Simulation summary

When hexagonal PbMgSSe (No. 187) is calculated with SevenNet-0 (machine-learned potential), the min. optical phonon freq. at Γ (imag. as negative) is 26.40 cm⁻¹.
When cubic silver tantalate is calculated with hybrid DFT (HSE06), the computed band gap is 3.45 eV.
When boron replacing carbon in tetragonal VTi2CN2 (No. 107) (1 out of 5) is calculated with DFT (r2SCAN), the ΔE_sub is 1.02 eV.
We ran DFT-LDA on Ru substituting for Cr (12-fold site) in Cr (Pm-3n) (1 in 32) (remark: doubtful: it includes the strain energy of another functional's geometry) and found that its ΔE_sub is 0.04 eV.
When triclinic ordered YGaI0.5Cl3.5 (No. 1) is calculated with r2SCAN+rVV10, the bulk modulus is 9 GPa.
We ran hybrid DFT (HSE06) on phosphorus replacing selenium in tetragonal PbB2Se4 (No. 97) (1 out of 16) (remark: doubtful: it includes the strain energy of another functional's geometry) and found that its ΔE_sub is 1.66 eV.
We ran hybrid DFT (HSE06) on magnesium replacing indium (3-fold site) in monoclinic In2AgBa2 (No. 12) (1 out of 12) and found that its ΔE_sub is 0.76 eV.
When Cl substituting for At (site 1 of 2) in LaFAt2 (R3m) (1 in 14) is calculated with DD-r2SCANH, the computed max. energy gap near EF is 3.869 eV and the computed energy gap between occupied and unoccupied states is 3.869 eV.
When hexagonal BiSn2Cu3 (No. 194) is calculated with DFT (PBEsol) (remark: without LO-TO splitting), the top zone-centre optical mode is 229 cm⁻¹.
When the (100) surface of Ca2Zn3 (Immm) (8.8 Å film) is calculated with BLYP, the electronic DOS in a window of about ±0.2 eV centered on the Fermi energy is 0.675 states/eV per atom.
When the neutral gold vacancy (next to 2 O) in monoclinic AuO (No. 15) (32-atom supercell) is calculated with DFT (r2SCAN), the average nearest-neighbor outward relaxation at the defect site is 0.008 Å and the maximum atomic displacement in the host lattice is 0.073 Å.
When a rhombohedral Ti5Si(10-10) slab (No. 155) (film thickness 4.3 Å) is calculated with BEEF-vdW, the WF is 3.96 eV.